Simulation summary

| Crystal | Functional | Remark | Result |
|---|---|---|---|
| reaction MoH(cyclo[CCHCHCHCH])(CO)3* → MoH(CO)3* + cyclo[CCHCHCHCH]* on Mo(110) | harmonic transition-state theory on RPBE//rev-vdW-DF2 | the barrier may be far too high, as the path may not begin at the reactant's lowest pose | log10 of the rate constant of the forward reaction in s⁻¹ at 200 °C 6.7; log10 of the rate constant of the forward reaction in s⁻¹ at 300 °C 7.8; log10 of the rate constant of the forward reaction in s⁻¹ at 400 °C 8.6; log₁₀(k_−1/s⁻¹), reverse step, per site with θ = 1 for each reacting adsorbate, T = 300 °C 5.0 |
| the reaction CH3CH2NHCH3* → CH3CHNHCH3* + H* on Ru(0001) | harmonic transition-state theory on r2SCAN+rVV10//rev-vdW-DF2 | the same calculation in rev-vdW-DF2 missed its lab check on barriers | log10 of the rate constant of the forward reaction in s⁻¹ at 200 °C 8.1; log10 of the rate constant of the forward reaction in s⁻¹ at 300 °C 8.9; log10 of the rate constant of the forward reaction in s⁻¹ at 400 °C 9.5; log₁₀(k_−1/s⁻¹), reverse step, per site with θ = 1 for each reacting adsorbate, T = 300 °C 4.5; log₁₀ of the surface reaction probability per collision from the gas phase at 300 °C 0.0 |